{"formula": "In2Al3Sb5", "sg": "R-3m", "xc": "r²SCAN", "density of states within about 0.2 eV of the Fermi energy [states/eV per atom]": 0.578}
{"formula": "Na2MgSnTe4", "sg": "P2/m, monoclinic", "xc": "SCAN+rVV10", "density of states within about 0.2 eV of the Fermi energy [states/eV per atom]": 0.313}
{"formula": "Cs2IrClBr5", "sg": "I4mm, tetragonal", "xc": "PBEsol+SOC", "remark": "doubtful", "density of states within about 0.2 eV of the Fermi energy [states/eV per atom]": 0.517, "max. atomic spin moment ms [μ_B]": 0.154, "magnitude of the largest atomic orbital magnetic moment [μ_B]": 0.217}
{"formula": "Sr2Au", "sg": "Pnnm, orthorhombic", "case": "-1.2% biaxial strain in the (010) plane", "xc": "r²SCAN", "density of states within about 0.2 eV of the Fermi energy [states/eV per atom]": 0.586, "strain energy per atom [meV per atom]": 1.010, "average in-plane stress (tensile positive) [GPa]": -0.379}
{"formula": "MoNiGe", "sg": "P-6m2", "xc": "r²SCAN", "density of states within about 0.2 eV of the Fermi energy [states/eV per atom]": 1.031, "average Fermi velocity [10⁵ m/s]": 2.514}
{"formula": "Zn5Cu4", "sg": "I4/mmm, tetragonal", "xc": "v2-sregTM", "density of states within about 0.2 eV of the Fermi energy [states/eV per atom]": 0.213}
{"formula": "CaPdRuSi2", "sg": "I-4m2, tetragonal", "xc": "GGA-PBEsol", "density of states within about 0.2 eV of the Fermi energy [states/eV per atom]": 0.346, "arithmetic mean of the Voigt and Reuss shear moduli [GPa]": 78.18, "E_Hill [GPa]": 195.5, "elastic stiffness constant C11 [GPa]": 232.0, "elastic stiffness constant C12 [GPa]": 101.7, "elastic stiffness constant C13 [GPa]": 77.02}
{"formula": "MnTe2", "sg": "P-3m1, trigonal", "case": "on the lattice of VTe2", "xc": "rVV10+SOC", "density of states within about 0.2 eV of the Fermi energy [states/eV per atom]": 0.690, "max. atomic spin moment ms [μ_B]": 2.946, "magnitude of the largest atomic orbital magnetic moment [μ_B]": 0.069, "experiment": "unstrained MnTe2 (cubic, Pa-3): ordered moment = 5 μB (for Mn, 4.2 K)"}
{"formula": "CaF2-type PtAl2", "case": "+2.4% uniaxial strain along [111], other dimensions held", "xc": "MS1", "density of states within about 0.2 eV of the Fermi energy [states/eV per atom]": 0.391, "average Fermi velocity [10⁵ m/s]": 10.04, "strain energy per atom [meV per atom]": 6.474, "stress along the uniaxial loading direction (positive for tension) [GPa]": 4.869}
{"formula": "FePdRhGe", "sg": "F-43m, cubic", "xc": "GGA-PBEsol", "density of states within about 0.2 eV of the Fermi energy [states/eV per atom]": 1.011, "average Fermi velocity [10⁵ m/s]": 2.536, "spin polarization ratio near the Fermi energy [%]": -44.06, "max. atomic spin moment ms [μ_B]": 2.972}
{"formula": "PdSb2", "sg": "Pnnm, orthorhombic", "xc": "r2SCAN+rVV10", "density of states within about 0.2 eV of the Fermi energy [states/eV per atom]": 0.393}
{"formula": "GeSi5C2", "sg": "Amm2", "case": "at 4.5 GPa", "xc": "WC", "density of states within about 0.2 eV of the Fermi energy [states/eV per atom]": 0.111}
{"formula": "Ta4AuSiC2", "sg": "P-6m2, hexagonal", "xc": "HISS", "density of states within about 0.2 eV of the Fermi energy [states/eV per atom]": 0.285}
{"formula": "PtIrCu2", "sg": "Fm-3m, cubic", "xc": "HSE", "density of states within about 0.2 eV of the Fermi energy [states/eV per atom]": 0.872, "average Fermi velocity [10⁵ m/s]": 3.530}
{"formula": "LaPdGa3", "sg": "I4mm", "xc": "GGA-PBEsol", "density of states within about 0.2 eV of the Fermi energy [states/eV per atom]": 0.446, "arithmetic mean of the Voigt and Reuss shear moduli [GPa]": 39.33, "E_Hill [GPa]": 103.4, "elastic stiffness constant C11 [GPa]": 143.5, "elastic stiffness constant C12 [GPa]": 50.77, "elastic stiffness constant C13 [GPa]": 77.70}
{"formula": "Nb2SiSb3", "sg": "P-4m2, tetragonal", "xc": "HSE", "density of states within about 0.2 eV of the Fermi energy [states/eV per atom]": 0.246}
{"formula": "Zr5Mo", "sg": "C2/m, monoclinic", "case": "-1.2% biaxial strain in the (001) plane", "xc": "WC", "density of states within about 0.2 eV of the Fermi energy [states/eV per atom]": 1.314}
{"formula": "Cu3Au-type Pt3Sn", "xc": "PBEsol+SOC", "density of states within about 0.2 eV of the Fermi energy [states/eV per atom]": 0.342, "average Fermi velocity [10⁵ m/s]": 2.460}
{"formula": "epsilon-Ag3Sn", "case": "-0.75% uniaxial strain along [010]", "xc": "rev-vdW-DF2", "remark": "doubtful", "density of states within about 0.2 eV of the Fermi energy [states/eV per atom]": 0.269}
{"formula": "YZn2Ga2", "sg": "I4/mmm, tetragonal", "case": "at 4.5 GPa", "xc": "DFT-LDA", "density of states within about 0.2 eV of the Fermi energy [states/eV per atom]": 0.202}
{"formula": "Ti6TeSe3", "sg": "Amm2, orthorhombic", "xc": "DFT-LDA", "density of states within about 0.2 eV of the Fermi energy [states/eV per atom]": 0.537}
{"formula": "Ta4RhAu3", "sg": "I4/mmm, tetragonal", "xc": "optPBE-vdW", "density of states within about 0.2 eV of the Fermi energy [states/eV per atom]": 0.653}
{"formula": "Pd4Cu", "sg": "I4/mmm, tetragonal", "xc": "BEEF-vdW", "remark": "doubtful", "density of states within about 0.2 eV of the Fermi energy [states/eV per atom]": 1.821}
{"formula": "SrCaAu2Ga2", "sg": "P-3m1", "case": "-1.5% uniaxial strain along [1-100]", "xc": "GGA-PBEsol", "density of states within about 0.2 eV of the Fermi energy [states/eV per atom]": 0.552, "strain energy per atom [meV per atom]": 2.005, "stress along the uniaxial loading direction (positive for tension) [GPa]": -1.656}
{"formula": "Ga3AlN3As", "sg": "Pm, monoclinic", "case": "+2.4% biaxial strain in the (001) plane, other dimensions held", "xc": "LAK", "density of states within about 0.2 eV of the Fermi energy [states/eV per atom]": 0.024}
{"formula": "ZrTiNi2Ge4", "sg": "P4mm, tetragonal", "case": "at 5 GPa", "xc": "GGA-PBEsol", "density of states within about 0.2 eV of the Fermi energy [states/eV per atom]": 0.671}
{"formula": "Zr2S", "sg": "P63/mmc, hexagonal", "xc": "r2SCAN+SOC", "density of states within about 0.2 eV of the Fermi energy [states/eV per atom]": 0.389}
{"formula": "Y4AgZn", "sg": "P4/mmm, tetragonal", "xc": "rSCAN", "density of states within about 0.2 eV of the Fermi energy [states/eV per atom]": 1.304}
{"formula": "VMoP2", "sg": "Imm2, orthorhombic", "xc": "GGA-PBEsol", "density of states within about 0.2 eV of the Fermi energy [states/eV per atom]": 0.526, "average Fermi velocity [10⁵ m/s]": 3.742, "arithmetic mean of the Voigt and Reuss shear moduli [GPa]": 128.8, "E_Hill [GPa]": 322.5, "Drude plasma energy ħω_p averaged over directions [eV]": 4.059, "ρ0λ averaged over transport directions [10⁻¹⁶ Ω m²]": 12.64}
{"formula": "SrIrZn2", "sg": "R3m", "xc": "TM", "density of states within about 0.2 eV of the Fermi energy [states/eV per atom]": 0.498, "average Fermi velocity [10⁵ m/s]": 4.259}
{"formula": "Ba2GaAl", "sg": "R3m, rhombohedral", "case": "+3% biaxial strain in the (0001) plane", "xc": "GGA-PBEsol", "density of states within about 0.2 eV of the Fermi energy [states/eV per atom]": 0.749, "strain energy per atom [meV per atom]": 13.94, "average in-plane stress (tensile positive) [GPa]": 1.818}
{"formula": "BaCu2BP", "sg": "I4mm, tetragonal", "case": "on the lattice of BaIr2BP", "xc": "HSE", "density of states within about 0.2 eV of the Fermi energy [states/eV per atom]": 0.339}